First-principles data

crystal & symmetry & functional & result \\
\hline
Ca2CrAsO6 & P21/m & r2SCAN+U & E_f -2.5 eV per atom \\
CuPCl & R-3m & r2SCAN+rVV10 & ΔE_hull 0.0 meV/atom; atomisation energy per atom 3.50 eV per atom; density 3.88 g/cm^3 \\
Ba2Zn3 & R-3m & DFT-r2SCAN & free-carrier plasma frequency 2.84 eV; root mean square (RMS) electron velocity on the Fermi surface 3.46 ×10⁵ m/s; ρλ 25.1 ×10⁻¹⁶ Ω m²; lowest plasma frequency ωp 2.55 eV; maximum Drude plasma frequency 2.97 eV; electrical resistivity times electron mean free path (ρ·λ) for transport along the best axis 22.5 ×10⁻¹⁶ Ω m² \\
SrPdAs & I41md & DFT-r2SCAN & elastic stiffness C11 109 GPa; elastic stiffness C12 42.7 GPa; elastic stiffness C13 57.5 GPa; elastic stiffness C33 146 GPa; elastic stiffness C44 32.2 GPa; elastic stiffness C66 31.2 GPa \\
Na6AmO6 & R-3 & DFT-r2SCAN & ⟨q_Bader⟩(Na) 0.86 e; ⟨q_Bader⟩(Am) 2.44 e; ⟨q_Bader⟩(O) -1.27 e \\
HfCr5P3 & P21/m & DFT-r2SCAN & magnetic moment 0.0 μ_B/atom \\
FrMnInF6 & Imma & r2SCAN+U & magnetic moment 0.0 μ_B/atom \\
Ni9Ga2S2 & I-4m2 & DFT-r2SCAN & ⟨q_Bader⟩(Ni) 0.05 e; ⟨q_Bader⟩(Ga) 0.45 e; ⟨q_Bader⟩(S) -0.67 e \\
Cs2K3PuO6 & C2/m & r2SCAN+U & computed smallest direct band-gap energy Eg,dir 2.48 eV; computed energy gap including spin-orbit interaction 1.97 eV \\
Ca2CuAu3Sn4 & P-4m2 & DFT-r2SCAN & energy width ΔE of the hyperbolic window 0.00 eV; average interband ε₂ between 800 and 2500 nm 25 \\
Ir2PdAl8 & Immm & DFT-r2SCAN & average interband ε₂ between 800 and 2500 nm 27 \\
Fe2VS4 & P-1 & DFT-r2SCAN & magnetic moment 0.0 μ_B/atom \\
Nb2Ru3Ge2 & R3m & DFT-r2SCAN & conduction-band effective mass 0.32 m_0 \\
FrHg & Cmcm & DFT-r2SCAN & computed energy gap including spin-orbit interaction 0.00 eV \\
Sr2Pd2Al & Fdd2 & DFT-r2SCAN & Pd 4d orbital occupancy per atom 9.6; centroid of the occupied Pd 4d PDOS (EF = 0) -3.08 eV; Al 3p orbital occupancy per atom 2.7; centroid of the occupied Al 3p PDOS (EF = 0) -2.04 eV \\
MnSn2SbTe5 & Cmc21 & r2SCAN+rVV10 shifted to the HSE06 gap & computed absorption edge offset above Eg 0.34 eV; photon energy hν at the 10 per micron onset of direct absorption 0.74 eV; α_direct at λ = 589 nm 71 per μm; theoretical maximum power conversion efficiency of a 0.5 μm thick solar cell from direct absorption 0.3 % \\
C12H8ClNO5S & P-1 & r2SCAN+rVV10 & ⟨q_Bader⟩(C) 0.05 e; ⟨q_Bader⟩(H) 0.12 e; ⟨q_Bader⟩(O) -0.99 e; ⟨q_Bader⟩(N) 0.38 e; ⟨q_Bader⟩(S) 3.25 e; ⟨q_Bader⟩(Cl) -0.26 e \\
Ca2NiPdZn & Imm2 & DFT-r2SCAN & mean atoms-in-molecules (AIM) basin volume for Ca 14.5 Å^3; mean atoms-in-molecules (AIM) basin volume for Ni 22.2 Å^3; mean atoms-in-molecules (AIM) basin volume for Pd 27.8 Å^3; mean atoms-in-molecules (AIM) basin volume for Zn 21.3 Å^3 \\
EuMnOSe & Cmc21 & DFT-r2SCAN & magnitude of the Mn quadrupole coupling constant 65.5 MHz; maximum manganese nuclear quadrupole resonance (NQR) frequency 19.3 MHz; EFG tensor eigenvalue Vzz for O 2.96 ×10²¹ V/m²; EFG asymmetry parameter η at the O site 0.47; magnitude of the O quadrupole coupling constant 1.83 MHz; maximum oxygen nuclear quadrupole resonance (NQR) frequency 0.528 MHz \\
CaHfRh2 & P4/mmm & DFT-r2SCAN & EFG tensor eigenvalue Vzz for Ca -2.08 ×10²¹ V/m²; EFG asymmetry parameter η at the Ca site 0.00; magnitude of the Ca quadrupole coupling constant 2.05 MHz; maximum calcium nuclear quadrupole resonance (NQR) frequency 0.440 MHz; EFG tensor eigenvalue Vzz for Hf 2.04 ×10²¹ V/m²; EFG asymmetry parameter η at the Hf site 0.00 \\
Ca2LaCu4Ga2 & C2/m & DFT-r2SCAN & ratio of absorption cross-section to particle volume for a small sphere suspended in water at wavelengths of 400 to 700 nm 28 μm²/μm³; ratio of absorption cross-section to particle volume for a small sphere suspended in water at wavelengths of 700 to 1350 nm 5.0 μm²/μm³ \\
LaCu2Au & Cmcm & DFT-r2SCAN & ⟨q_Bader⟩(La) 1.55 e; ⟨q_Bader⟩(Cu) -0.27 e; ⟨q_Bader⟩(Au) -1.01 e \\
CoAgZn2 & P4/mmm & DFT-r2SCAN & ε1 at 633 nm -10; imaginary permittivity ε″ at 633 nm 24 \\
Sr3Cu2Ga4 & C2/m & DFT-r2SCAN & mean atoms-in-molecules (AIM) basin volume for Sr 20.4 Å^3; mean atoms-in-molecules (AIM) basin volume for Cu 23.8 Å^3; mean atoms-in-molecules (AIM) basin volume for Ga 27.9 Å^3 \\
CoTaWO6 & P42nm & r2SCAN+U & ΔE_hull 15 meV/atom; density 8.48 g/cm^3 \\
Na4ScIn3S8 & R-3m & DFT-r2SCAN & Sc 3d orbital occupancy per atom 1.5; In 5s orbital occupancy per atom 0.9; normalized first moment of the occupied In 5s projected density of states about the VBM -5.54 eV; In 5p orbital occupancy per atom 1.6; S 3p orbital occupancy per atom 4.9; normalized first moment of the occupied S 3p projected density of states about the VBM -1.60 eV \\
Rb2CuClF3 & Aea2 & DFT-r2SCAN & Js 0.080 T \\
Cs6U5O12(AsO4)4 & P-1 & r2SCAN shifted to the HSE06 gap & 589 nm refractive index along an indicatrix axis inclined at 30° to b 1.76; principal index of refraction at λ = 589 nm with vibration direction 44° from c 1.78; refractive index for 589 nm light polarised at an angle of 23° to the a-axis 1.83 \\
Ca2Co12P7 & P-6 & DFT-r2SCAN & average interband ε₂ between 800 and 2500 nm 36 \\
Rb4Y3NpS8 & R-3m & r2SCAN+rVV10 & Js 0.11 T \\
Sc11Mg9Ag4 & Cmmm & DFT-r2SCAN & mean atoms-in-molecules (AIM) basin volume for Sc 16.4 Å^3; mean atoms-in-molecules (AIM) basin volume for Mg 21.0 Å^3; mean atoms-in-molecules (AIM) basin volume for Ag 38.6 Å^3 \\
silver polonide (Ag2Po) & P21/c & DFT-r2SCAN & E_f 0.0 eV per atom \\